bare W(110), reaction HfI4 → HfI3* + I* at a full inhibitor layer of 3-hexyne (bound by hexyne → C6H9* + ½ H2; 3.4 per nm²), less one molecule per cell,, 1.48 nm² cell, gas at 10 Pa by transition-state theory on r²SCAN+rVV10 (remark: not checked against measurements; an unconfirmed saddle; with estimated vibrations) → log10 of the back-reaction rate constant in s⁻¹ at 250 °C 10.8, log10 of the reactive sticking probability at 250 °C 0.0
bare Ru(0001), reaction C6H13S* → C6H13* + S* at a full inhibitor layer of hexanethiol (bound by HexSH → C6H13S* + ½ H2; 5.7 per nm²), 1.57 nm² cell by transition-state theory on rev-vdW-DF2//r²SCAN+rVV10 (remark: r2SCAN+rVV10 missed its lab check on layers' densities and losses; the products may lie far above their lowest places) → log10 of the back-reaction rate constant in s⁻¹ at 250 °C 10.5
methylated a-SiO2 (SiOCH model) with 2.8 Si-CH3 and 1.4 OH per nm², reaction O-H* + IMe → O* and (IMe·H)* (IMe = 1,3-dimethylimidazol-2-ylidene), 1.45 nm² cell, gas at 10 Pa by transition-state theory on rev-vdW-DF2//r²SCAN+rVV10 (remark: this method missed its lab check on sticking probabilities; one patch of a glass that a learned potential made; the slab may have a lower form) → log10 of the back-reaction rate constant in s⁻¹ at 250 °C 12.5, log10 of the forward rate per site in s⁻¹ at 250 °C, ignoring the reverse reaction 4.4
bare TiN(100), reaction Si2Cl6 → SiCl3* + SiCl3*, 1.16 nm² cell, gas at 10 Pa by transition-state theory on rev-vdW-DF2//r²SCAN+rVV10 (remark: this method missed its lab check on sticking probabilities; with estimated vibrations) → log10 of the back-reaction rate constant in s⁻¹ at 250 °C 6.8
amorphous HfO2 with 6.7 OH per nm², reaction [C4H9S]* + MoO2Cl2 → Cl* + [C4H9S]MoO2Cl at a full inhibitor layer of butanethiol (bound by BuSH + OH* → C4H9S* + H2O; 3.3 per nm²), 1.19 nm² cell, gas at 10 Pa by transition-state theory on optB88-vdW//r²SCAN+rVV10 (remark: not checked against measurements; from a constrained structure, not a true saddle; in the adsorbed product the ligand only bridges to the surface; one patch of a glass that a learned potential made; the constraint may raise the top; the products lie above the transition state; with estimated vibrations) → log10 of the back-reaction rate constant in s⁻¹ at 400 °C 13.0
amorphous Si3N4 with 4.3 NH2 and 4.3 NH per nm², carrying the product of N-H* + Mo(NtBu)2(NMe2)2 → N-Mo(NtBu)2(NMe2)* + HNMe2, reaction Mo(NtBu)2(NMe2)* + H2 → MoH(NtBu)2* + HNMe2, 2.33 nm² cell, gas at 10 Pa by transition-state theory on optB88-vdW//r²SCAN+rVV10 (remark: not checked against measurements; its edge-sharing tetrahedra may be unusually reactive; one patch of a glass that a learned potential made; the reference surface relaxed to a lower form; the slab has a lower form) → log10 of the back-reaction rate constant in s⁻¹ at 250 °C 5.6, log10 of the reactive sticking probability at 250 °C -16.5
clean (110) facet of Mo, reaction CF3COOH → C2OF3* + O* + H* (in which further bonds part too), 1.12 nm² cell, gas at 10 Pa by transition-state theory on optB88-vdW//r²SCAN+rVV10 (remark: r2SCAN+rVV10 missed its lab check on sticking probabilities; other bonds change too) → log10 of the back-reaction rate constant in s⁻¹ at 250 °C -17.8
clean (111) facet of Cu, reaction C5H7O2* + NH3 → Hacac + NH2* at a full inhibitor layer of acetylacetone (enol) (bound by Hacac → C5H7O2* + ½ H2; 2.7 per nm²), 1.48 nm² cell, gas at 10 Pa by transition-state theory on rev-vdW-DF2//r²SCAN+rVV10 (remark: r2SCAN+rVV10 missed its lab check on layers' densities and losses; other bonds change too) → log10 of the back-reaction rate constant in s⁻¹ at 250 °C 11.8, log10 of the reactive sticking probability at 250 °C -6.4
clean C54-TiSi2(001), reaction [C4H9S]* + Ru(tmm)(CO)3 → [C4H9S]Ru(tmm)(CO)2* + CO (Ru(tmm)(CO)3 = tricarbonyl(trimethylenemethane)ruthenium) at a full inhibitor layer of butanethiol (bound by BuSH → C4H9S* + H*; 5.1 per nm²), less one molecule per cell,, 1.57 nm² cell, gas at 10 Pa by transition-state theory on optB88-vdW//r²SCAN+rVV10 (remark: not checked against measurements; a higher saddle may lie on the way; an unconfirmed saddle; other bonds change too; the slab has a lower form; with estimated vibrations) → log10 of the back-reaction rate constant in s⁻¹ at 250 °C 11.5
amorphous Al2O3 with 7.2 OH per nm², reaction O-H* + Si(nPr)Cl3 → O-Si(nPr)Cl2* + HCl (Si(nPr)Cl3 = trichloro(propyl)silane), 1.11 nm² cell, gas at 10 Pa by transition-state theory on r²SCAN+rVV10 (remark: this method missed its lab check on sticking probabilities; one patch of a glass that a learned potential made; other bonds change too; the slab has a lower form) → log10 of the back-reaction rate constant in s⁻¹ at 250 °C 4.3, log10 of the reactive sticking probability at 250 °C -0.1